We ran r²SCAN+rVV10 on the reaction AsH3(g) → AsH2* + H* (dissociative adsorption) at the two atoms of one dimer (bare Si and bare Si) on otherwise Cl-covered Si(001)-2×1 (2.36 nm² cell) and found that its length of the new As-Si bond in the product is 2.38 Å and its length of the new H-Si bond in the product is 1.49 Å.